When Lu-doped ZnO (P63mc, 2.78% of Zn sites substituted, 1.2×10²¹ cm⁻³) (regularly spaced neutral dopants, constrained to the pristine r2SCAN cell, no SO coupling) is calculated with LAK on r2SCAN geometries (remark: not checked against measurements), the dopant scattering potential for electrons (rms matrix element times cell volume, between states 0.60 Å⁻¹ apart and 1.05 eV from the band edge) is 22 eV Å³.
We ran DFT (r2SCAN) on GaAs (F-43m) at a substitutional N doping level of 6.9×10²⁰ cm⁻³ (As-site dopant fraction x = 3.12%) (regularly spaced neutral dopants, constrained to the pristine r2SCAN cell, no SO coupling) (remark: not checked against measurements) and found that its dopant scattering potential for electrons (rms matrix element times cell volume, between states 0.96 Å⁻¹ apart and 0.42 eV from the band edge) is 280 eV Å³.
When Si (Fd-3m) doped with 1.85 at.% substitutional Ge (9.2×10²⁰ cm⁻³) (regularly spaced neutral dopants, constrained to the pristine r2SCAN cell, no SO coupling) is calculated with DFT (r2SCAN) (remark: not checked against measurements), the dopant scattering potential for electrons (rms matrix element times cell volume, between states 1.09 Å⁻¹ apart and 0.14 eV from the band edge) is 10 eV Å³.
We ran DFT (r2SCAN) on SiC (polytype 3C, space group F-43m, dopant Sb, C-site dopant occupancy 3.7%, concentration 1.8×10²¹ cm⁻³) (regularly spaced neutral dopants, constrained to the pristine r2SCAN cell, no SO coupling) (remark: not checked against measurements) and found that its dopant scattering potential for electrons (rms matrix element times cell volume, between states 0.96 Å⁻¹ apart and 0.89 eV from the band edge) is 110 eV Å³.
We ran DFT (r2SCAN) on the P42/mnm phase of SnO2 in which silicon substitutes for 3.12% of the tin atoms (8.6×10²⁰ dopants per cm³) (regularly spaced neutral dopants, constrained to the pristine r2SCAN cell, no SO coupling) (remark: not checked against measurements) and found that its dopant scattering potential for electrons (rms matrix element times cell volume, between states 0.66 Å⁻¹ apart and 1.28 eV from the band edge) is 23 eV Å³.
When GaN:S (P6₃mc) with [S] = 6.1×10²⁰ cm⁻³ (1.39% of N sites) (regularly spaced neutral dopants, constrained to the pristine r2SCAN cell, no SO coupling) is calculated with LAK on r2SCAN geometries (remark: not checked against measurements), the dopant scattering potential for electrons (rms matrix element times cell volume, between states 0.40 Å⁻¹ apart and 0.65 eV from the band edge) is 69 eV Å³.
We ran TASK on r2SCAN geometries on Si (Fd-3m) doped with 1.56 at.% substitutional Sn (7.7×10²⁰ cm⁻³) (regularly spaced neutral dopants, constrained to the pristine r2SCAN cell, no SO coupling) (remark: not checked against measurements) and found that its dopant scattering potential for electrons (rms matrix element times cell volume, between states 0.58 Å⁻¹ apart and 0.04 eV from the band edge) is 15 eV Å³.
We ran TASK on r2SCAN geometries on β-Ga2O3 (space group C2/m) doped with 3.2×10²¹ cm⁻³ In (8.33% substitution on the Ga sublattice) (neutral dopant in a periodic supercell, site coordinated by 6 O, undoped r2SCAN lattice parameters, without SOC) (remark: not checked against measurements) and found that its dopant scattering potential for electrons (rms matrix element times cell volume, between states 0.87 Å⁻¹ apart and 1.74 eV from the band edge) is 19 eV Å³.
We ran HSE06 on r2SCAN geometries on SiGe (F-43m) with C on 3.7% of the Ge sites (8.7×10²⁰ cm⁻³) (ordered alloy, periodic array of neutral dopants, at the undoped r2SCAN lattice, no spin-orbit coupling) (remark: not checked against measurements) and found that its dopant scattering potential for electrons (rms matrix element times cell volume, between states 1.07 Å⁻¹ apart and 0.12 eV from the band edge) is 43 eV Å³.
When In2O3 (Ia-3) with Ti on 3.12% of the In sites (9.5×10²⁰ cm⁻³) (periodic array of neutral dopants, site beside 6 O, at the undoped r2SCAN lattice, site symmetry 2, no spin-orbit coupling) is calculated with DFT (r2SCAN) (remark: not checked against measurements; another form is close in energy, and other methods may prefer it), the dopant scattering potential for electrons (rms matrix element times cell volume, between states 0.62 Å⁻¹ apart and 1.21 eV from the band edge) is 47 eV Å³.
When SiC (polytype 3C, space group F-43m, dopant As, Si-site dopant occupancy 3.7%, concentration 1.8×10²¹ cm⁻³) (regularly spaced neutral dopants, constrained to the pristine r2SCAN cell, no SO coupling) is calculated with LAK on r2SCAN geometries (remark: not checked against measurements), the dopant scattering potential for electrons (rms matrix element times cell volume, between states 0.96 Å⁻¹ apart and 0.89 eV from the band edge) is 16 eV Å³.
We ran DFT (r2SCAN) on 3C-SiC (F-43m) at a substitutional Bi doping level of 7.6×10²⁰/cm³ (1.56% of C sites) (regularly spaced neutral dopants, constrained to the pristine r2SCAN cell, no SO coupling) (remark: not checked against measurements) and found that its dopant scattering potential for electrons (rms matrix element times cell volume, between states 1.44 Å⁻¹ apart and 0.00 eV from the band edge) is 190 eV Å³.
When ZnO (P63mc) with Sb on 1.39% of the Zn sites (5.9×10²⁰ cm⁻³) (periodic array of neutral dopants, at the undoped r2SCAN lattice, site symmetry 3m, no spin-orbit coupling) is calculated with TASK on r2SCAN geometries (remark: not checked against measurements; another form is close in energy, and other methods may prefer it), the dopant scattering potential for electrons (rms matrix element times cell volume, between states 0.40 Å⁻¹ apart and 0.54 eV from the band edge) is 180 eV Å³.
When 3C-SiC (F-43m) at a substitutional As doping level of 7.6×10²⁰/cm³ (1.56% of C sites) (regularly spaced neutral dopants, constrained to the pristine r2SCAN cell, no SO coupling) is calculated with HSE06 on r2SCAN geometries (remark: not checked against measurements), the dopant scattering potential for electrons (rms matrix element times cell volume, between states 1.44 Å⁻¹ apart and 0.00 eV from the band edge) is 110 eV Å³.
When rhombohedral InGaZnO4 (R3m) with Ge substituting for 25% of the Ga (3.1×10²¹ dopants per cm³) (crystalline, separate Ga and Zn layers, periodic dopants (q = 0), undoped r2SCAN cell, w/o SOC) is calculated with HSE06 on r2SCAN geometries (remark: not checked against measurements), the dopant scattering potential for electrons (rms matrix element times cell volume, between states 1.12 Å⁻¹ apart and 2.69 eV from the band edge) is 65 eV Å³.
We ran LAK on r2SCAN geometries on SnO2 (tetragonal, P42/mnm) with 4.17% Nb occupancy of the Sn site (1.1×10²¹ cm⁻³) (regularly spaced neutral dopants, constrained to the pristine r2SCAN cell, no SO coupling) (remark: not checked against measurements; dopant states pin the Fermi level, so the carrier count is an estimate) and found that its dopant scattering potential for electrons (rms matrix element times cell volume, between states 0.65 Å⁻¹ apart and 1.50 eV from the band edge) is 63 eV Å³.
When rhombohedral InGaZnO4 (R3m) with Hf substituting for 11.1% of the In (1.4×10²¹ dopants per cm³) (crystal with separate Ga and Zn layers, neutral dopants in a periodic supercell, undoped r2SCAN lattice parameters, Cs site symmetry, without SOC) is calculated with TASK on r2SCAN geometries (remark: not checked against measurements; another form is close in energy, and other methods may prefer it), the dopant scattering potential for electrons (rms matrix element times cell volume, between states 0.73 Å⁻¹ apart and 1.51 eV from the band edge) is 45 eV Å³.
When 4H-SiC (P63mc) with Te on 0.781% of the Si sites (3.8×10²⁰ cm⁻³) (periodic array of neutral dopants, site beside 4 C (hexagonal), at the undoped r2SCAN lattice, site symmetry 3m, no spin-orbit coupling) is calculated with DFT (r2SCAN) (remark: not checked against measurements; another form is close in energy, and other methods may prefer it), the dopant scattering potential for electrons (rms matrix element times cell volume, between states 1.18 Å⁻¹ apart and 0.00 eV from the band edge) is 49 eV Å³.
When ZnO:Si (P6₃mc) with [Si] = 8.8×10²⁰ cm⁻³ (2.08% of Zn sites) (regularly spaced neutral dopants, constrained to the pristine r2SCAN cell, no SO coupling) is calculated with DFT (r2SCAN) (remark: not checked against measurements), the dopant scattering potential for electrons (rms matrix element times cell volume, between states 0.60 Å⁻¹ apart and 1.05 eV from the band edge) is 23 eV Å³.
When Fd-3m Ge with [Bi_Ge] = 1.4×10²¹ cm⁻³ (3.12% of lattice sites) (neutral dopants on a regular lattice, r2SCAN cell of the dopant-free crystal, SOC off, L valley used for the CBM) is calculated with TASK on r2SCAN geometries (remark: not checked against measurements), the dopant scattering potential for electrons (rms matrix element times cell volume, between states 1.11 Å⁻¹ apart and 0.03 eV from the band edge) is 59 eV Å³.
We ran HSE06 on r2SCAN geometries on 4H-SiC (P63mc) with a substitutional Sn concentration of 1.0×10²¹/cm³ (2.08% of C lattice sites) (neutral dopant in a periodic supercell, hexagonal site with 4 Si neighbors, undoped r2SCAN lattice parameters, 3m site symmetry, without SOC) (remark: not checked against measurements; another form is close in energy, and other methods may prefer it) and found that its dopant scattering potential for electrons (rms matrix element times cell volume, between states 1.18 Å⁻¹ apart and 0.00 eV from the band edge) is 55 eV Å³.
We ran LAK on r2SCAN geometries on rhombohedral InGaZnO4 (R3m) with Mg substituting for 25% of the Zn (3.1×10²¹ dopants per cm³) (crystalline, separate Ga and Zn layers, periodic dopants (q = 0), undoped r2SCAN cell, w/o SOC) (remark: not checked against measurements) and found that its dopant scattering potential for electrons (rms matrix element times cell volume, between states 1.12 Å⁻¹ apart and 2.69 eV from the band edge) is 9 eV Å³.
We ran DFT (r2SCAN) on rhombohedral (R3m) InGaZnO4 in which 4% of the Ga is replaced by Ti ([Ti] = 4.9×10²⁰ cm⁻³) (crystalline, separate Ga and Zn layers, periodic dopants (q = 0), undoped r2SCAN cell, w/o SOC) (remark: not checked against measurements) and found that its dopant scattering potential for electrons (rms matrix element times cell volume, between states 0.50 Å⁻¹ apart and 0.80 eV from the band edge) is 44 eV Å³.
We ran TASK on r2SCAN geometries on SiC (polytype 3C, space group F-43m, dopant Bi, Si-site dopant occupancy 3.7%, concentration 1.8×10²¹ cm⁻³) (regularly spaced neutral dopants, constrained to the pristine r2SCAN cell, no SO coupling) (remark: not checked against measurements) and found that its dopant scattering potential for electrons (rms matrix element times cell volume, between states 0.96 Å⁻¹ apart and 0.89 eV from the band edge) is 3 eV Å³.
We ran TASK on r2SCAN geometries on Si (Fd-3m) doped with 0.781 at.% substitutional C (3.9×10²⁰ cm⁻³) (regularly spaced neutral dopants, constrained to the pristine r2SCAN cell, no SO coupling) (remark: not checked against measurements) and found that its dopant scattering potential for electrons (rms matrix element times cell volume, between states 0.58 Å⁻¹ apart and 0.04 eV from the band edge) is 43 eV Å³.
When β-Ga2O3 (space group C2/m) doped with 1.6×10²¹ cm⁻³ S (2.78% substitution on the O sublattice) (periodic array of neutral dopants, site beside 3 Ga (1 of them tetrahedral), at the undoped r2SCAN lattice, no spin-orbit coupling) is calculated with HSE06 on r2SCAN geometries (remark: not checked against measurements), the dopant scattering potential for electrons (rms matrix element times cell volume, between states 0.67 Å⁻¹ apart and 1.21 eV from the band edge) is 14 eV Å³.
We ran TASK on r2SCAN geometries on SiGe (F-43m) with P on 0.926% of the Ge sites (2.2×10²⁰ cm⁻³) (ordered alloy, periodic array of neutral dopants, at the undoped r2SCAN lattice, no spin-orbit coupling) (remark: not checked against measurements) and found that its dopant scattering potential for electrons (rms matrix element times cell volume, between states 0.38 Å⁻¹ apart and 0.00 eV from the band edge) is 74 eV Å³.
We ran DFT (r2SCAN) on β-Ga2O3 (space group C2/m) doped with 3.2×10²¹ cm⁻³ H (5.56% substitution on the O sublattice) (periodically repeated neutral dopants, site with 3 Ga neighbors (1 tetrahedrally coordinated), r2SCAN lattice constants of the pristine host, site symmetry m, no SOC) (remark: not checked against measurements; another form is close in energy, and other methods may prefer it; its carriers are neither clearly free nor bound) and found that its dopant scattering potential for electrons (rms matrix element times cell volume, between states 0.87 Å⁻¹ apart and 1.74 eV from the band edge) is 150 eV Å³.
We ran DFT (r2SCAN) on Si3Ge:Sn (P-4m2, [Sn] = 7.5×10²⁰ cm⁻³, 6.25% of Ge sites) (non-SOC calculation, ordered alloy host at its undoped r2SCAN lattice constants, periodic neutral impurity array) (remark: not checked against measurements) and found that its dopant scattering potential for electrons (rms matrix element times cell volume, between states 0.57 Å⁻¹ apart and 0.21 eV from the band edge) is 4 eV Å³.
When Ge (Fd-3m) doped with 0.781 at.% substitutional As (3.4×10²⁰ cm⁻³) (neutral dopants on a regular lattice, r2SCAN cell of the dopant-free crystal, SOC off, L valley used for the CBM) is calculated with TASK on r2SCAN geometries (remark: not checked against measurements), the dopant scattering potential for electrons (rms matrix element times cell volume, between states 0.96 Å⁻¹ apart and 0.02 eV from the band edge) is 160 eV Å³.
When Si3Ge (P-4m2) with C on 0.694% of the Si sites (2.5×10²⁰ cm⁻³) (ordered alloy, periodic array of neutral dopants, site beside 4 Si, at the undoped r2SCAN lattice, site symmetry -42m, no spin-orbit coupling) is calculated with TASK on r2SCAN geometries (remark: not checked against measurements; another form is close in energy, and other methods may prefer it), the dopant scattering potential for electrons (rms matrix element times cell volume, between states 0.38 Å⁻¹ apart and 0.18 eV from the band edge) is 40 eV Å³.
When SiC (polytype 3C, space group F-43m, dopant Te, C-site dopant occupancy 3.7%, concentration 1.8×10²¹ cm⁻³) (regularly spaced neutral dopants, constrained to the pristine r2SCAN cell, no SO coupling) is calculated with DFT (r2SCAN) (remark: not checked against measurements; its carriers just fill a band of the ordered array, and might be free in a random alloy), the dopant scattering potential for electrons (rms matrix element times cell volume, between states 0.96 Å⁻¹ apart and 0.89 eV from the band edge) is 140 eV Å³.